Calculated properties

| Crystal | Symmetry | Theory | Rms displacement along one axis at 298 K (Ir) [Å] | Rms displacement along one axis at 298 K (Ge) [Å] |
|---|---|---|---|---|
| orthorhombic IrGe | Pnma | r2SCAN meta-GGA | 0.074 | 0.073 |